Calculated properties

At the HSE06 ΔSCF on r2SCAN+rVV10 geometries level, a surface Al atom (bonded to 3 O, and to Br of the adsorbate; 0.4 Å above the adsorbate-free surface's top heavy atom; one of 3 alike) beside intact adsorbed TiBr4 on clean α-Al2O3(0001) surface (coverage 0.73 per nm²) (remark: its lab check passed, but had no case like this; partly dissociated, with a bond stretched by over 18%) shows a ΔBE(Al 2p3/2) vs. the substrate peak of 0.33 eV.